Computed values

optB88-vdW gives orthorhombic Ta2O5 (ditantalum pentoxide) [Pmmn, No. 59] a relative energy vs. the Pmm2 polymorph of -14.10 meV per atom.